First-principles data

trigonal Zn2SSe (space group P3m1), neutral vacant Zn site (next to 1 S and 3 Se), simulation box of 36 atoms by PBEsol => mean outward relaxation of the nearest neighbours around the defect -0.173 Å, maximum atomic displacement in the host lattice 0.202 Å
cubic intermetallic TiMoNi4 (space group F-43m), neutral Mo on the Ti site, simulation box of 24 atoms by PBEsol => mean outward relaxation of the nearest neighbours around the defect -0.014 Å, maximum atomic displacement in the host lattice 0.131 Å
cubic intermetallic Fe7Ru (space group Im-3m), neutral vacant Ru site, simulation box of 32 atoms by PBEsol => mean outward relaxation of the nearest neighbours around the defect -0.105 Å, maximum atomic displacement in the host lattice 0.105 Å
hexagonal WMoS2Se2 (space group P-6m2), neutral S on the Mo site, simulation box of 24 atoms by PBE+D3(BJ) => mean outward relaxation of the nearest neighbours around the defect 0.041 Å, maximum atomic displacement in the host lattice 0.096 Å
rhombohedral magnesium copper oxide (MgCuO3) (space group R-3), neutral vacant Mg site, simulation box of 40 atoms by r2SCAN => mean outward relaxation of the nearest neighbours around the defect 0.050 Å, maximum atomic displacement in the host lattice 0.189 Å
monoclinic cadmium magnesium sulfide (CdMg4S5) (space group Cm), neutral vacant S site (site 4 of 5), simulation box of 30 atoms by r2SCAN => mean outward relaxation of the nearest neighbours around the defect -0.256 Å, maximum atomic displacement in the host lattice 0.799 Å
orthorhombic TiTaSiGe (space group Pmm2), neutral Ti on the Ta site, simulation box of 32 atoms by PBEsol => mean outward relaxation of the nearest neighbours around the defect -0.017 Å, maximum atomic displacement in the host lattice 0.078 Å
monoclinic scandium aluminum nitride (Sc7AlN8) (space group C2/m), neutral vacant N site (site 2 of 4), simulation box of 32 atoms by PBEsol => mean outward relaxation of the nearest neighbours around the defect 0.076 Å, maximum atomic displacement in the host lattice 0.124 Å
trigonal In5AlP4As2 (space group P3m1), neutral P on the As site (next to 4 In), simulation box of 36 atoms by r2SCAN => mean outward relaxation of the nearest neighbours around the defect -0.062 Å, maximum atomic displacement in the host lattice 0.068 Å
Mo3ReS7Te (space group P3m1), neutral S vacancy (site 6 of 7), 36-atom cell by r²SCAN+rVV10 => mean outward relaxation of the nearest neighbours around the defect 0.015 Å, maximum atomic displacement in the host lattice 0.080 Å
rhombohedral scandium indium aluminum nitride (Sc2InAl2N5) (space group R-3m), neutral vacant Al site, simulation box of 40 atoms by PBEsol => mean outward relaxation of the nearest neighbours around the defect 0.119 Å, maximum atomic displacement in the host lattice 0.138 Å
hexagonal tungsten molybdenum nitride (WMo3N4) (space group P-6m2), neutral vacant N site (next to 3 Mo and 3 W), simulation box of 32 atoms by PBE => mean outward relaxation of the nearest neighbours around the defect -0.017 Å, maximum atomic displacement in the host lattice 0.034 Å
trigonal intermetallic ScZr (space group P3m1), neutral vacant Sc site (site 2 of 5), simulation box of 40 atoms by PBE => mean outward relaxation of the nearest neighbours around the defect -0.016 Å, maximum atomic displacement in the host lattice 0.117 Å
monoclinic GeSi2N4 (space group Cc), neutral Si on the Ge site, simulation box of 28 atoms by PBEsol => mean outward relaxation of the nearest neighbours around the defect -0.086 Å, maximum atomic displacement in the host lattice 0.091 Å
orthorhombic scandium indium nitride (Sc2InN3) (space group Immm), neutral Sc on the In site, simulation box of 30 atoms by PBEsol => mean outward relaxation of the nearest neighbours around the defect -0.059 Å, maximum atomic displacement in the host lattice 0.082 Å
trigonal Nb2Mo2SSe7 (space group P3m1), neutral vacant Se site (site 4 of 7), simulation box of 36 atoms by rev-vdW-DF2 => mean outward relaxation of the nearest neighbours around the defect 0.163 Å, maximum atomic displacement in the host lattice 0.341 Å